With LAK on r2SCAN geometries, we obtain for GaP (F-43m) with Te on 6.25% of the P sites (1.5×10²¹ cm⁻³) (periodic array of neutral dopants, at the undoped r2SCAN lattice, no spin-orbit coupling) (remark: not checked against measurements) a L-valley energy relative to the conduction band minimum in the undoped host of 0.234 eV, a Δ(EL − Ec) of the L conduction valley on doping of 0.072 eV, a CBM-referenced Gamma-valley energy of the dopant-free host of 0.657 eV and a Δ(EΓ − Ec) of the Γ conduction valley on doping of 0.159 eV.

With r2SCAN meta-GGA, we obtain for AlSb:Zn (F-43m, N_Zn = 5.4×10²⁰ cm⁻³, 3.12% of Al sites) (neutral dopants in a periodic supercell, lattice constants fixed at the undoped r2SCAN+rVV10 values, without SOC) (remark: not checked against measurements) a L-valley energy relative to the conduction band minimum in the undoped host of 0.229 eV, a Δ(EL − Ec) of the L conduction valley on doping of -0.007 eV, a CBM-referenced Gamma-valley energy of the dopant-free host of 0.626 eV and a Δ(EΓ − Ec) of the Γ conduction valley on doping of -0.013 eV.